Calculated properties

We ran SevenNet-0 (machine-learned potential) on Fe₆SnGe₂Si₃ (P3m1, #156) (under uniaxial strain of +3.6% in the [0001] direction) and found that its strain energy per atom is 8.518 meV per atom and its uniaxial stress (tension positive) is 5.770 GPa.

We ran CHGNet 0.3.0 (machine-learned potential) on CoCu (P6̄m2, #187) (ε_biax = +1.6% in the (101̄0) plane, all other strains zero) and found that its strain energy per atom is 4.397 meV per atom and its ⟨σ∥⟩ (tension positive) is 4.178 GPa.

When Hf₂TiSiO₈ (I4̄m2, #119) (+3.6% shear, axes [110] and [001]) is calculated with PBEsol, the strain energy per atom is 2.719 meV per atom and the stress in shear is 2.131 GPa.

When C (R3̄m, #166) (under uniaxial strain of -0.5% in the [112̄0] direction) is calculated with GFN1-xTB (tight binding), the strain energy per atom is 0.718 meV per atom and the uniaxial stress (tension positive) is -5.388 GPa.

We ran PET-OMAD-S (machine-learned potential) on ordered Ga₀.₇₅Al₀.₂₅Sb (P3m1, #156) (+2.25% shear, axes [11̄00] and [112̄0]) and found that its strain energy per atom is 1.055 meV per atom and its stress in shear is 0.548 GPa.

When ZrTi₂N₃ (P3̄m1, #164) (ε_biax = +3% in the (101̄0) plane, all other strains zero) is calculated with PET-OMat-S (machine-learned potential), the strain energy per atom is 32.94 meV per atom and the ⟨σ∥⟩ (tension positive) is 15.73 GPa.

We ran MEAM (force field) on NiCu (Pmmn, #59) (-0.75% equibiaxial strain in (001)) and found that its strain energy per atom is 1.141 meV per atom and its ⟨σ∥⟩ (tension positive) is -2.199 GPa.

When Ru₃IrO₈ (P2/m, #10) (+4.5% shear, axes [100] and [001]) is calculated with GFN1-xTB (tight binding), the strain energy per atom is 7.200 meV per atom and the stress in shear is 4.928 GPa.

When NaAgO (F-43m) (+2% biaxial strain in the (001) plane) is calculated with PBEsol, the strain energy per atom is 4.918 meV per atom and the ⟨σ∥⟩ (tension positive) is 2.825 GPa.

We ran LDA on InSbSeTe₂ (R3m, #160) (under uniaxial strain of -0.75% in the [11̄00] direction) and found that its strain energy per atom is 0.295 meV per atom and its uniaxial stress (tension positive) is -0.451 GPa.

We ran SevenNet-0 (machine-learned potential) on ordered Hf₀.₅Zr₀.₅N (Pmmn, #59) (-1% equibiaxial strain in (001)) and found that its strain energy per atom is 3.303 meV per atom and its ⟨σ∥⟩ (tension positive) is -4.492 GPa.

We ran MACE-MPA-0+D3(BJ) (machine-learned potential) on GeSi₂O₆ (C222, #21) (+1.5% equibiaxial strain in (001)) and found that its strain energy per atom is 2.441 meV per atom and its ⟨σ∥⟩ (tension positive) is 1.793 GPa.

When a two-dimensional crystal of RuNiCl₆ (-0.5% in-plane biaxial strain) is calculated with MACE-MPA-0 (machine-learned potential), the strain energy per atom is 0.292 meV per atom and the mean in-plane stress (σxx + σyy)/2 (negative in compression) is -0.238 N/m.

When ordered In₀.₅Al₀.₅As₀.₅Sb₀.₅ (Pmm2, #25) (+1.5% equibiaxial strain in (100)) is calculated with PET-OMAD-S (machine-learned potential), the strain energy per atom is 3.793 meV per atom and the ⟨σ∥⟩ (tension positive) is 1.426 GPa.

We ran PBEsol on 2H-AlP (+2% equibiaxial strain in (0001)) and found that its strain energy per atom is 9.306 meV per atom and its ⟨σ∥⟩ (tension positive) is 3.567 GPa.

When MgZn₂Te₃ (P4̄m2, #115) (+6.75% shear, axes [100] and [001]) is calculated with PET-MAD-S 1.6 (machine-learned potential), the strain energy per atom is 10.88 meV per atom and the stress in shear is 1.700 GPa.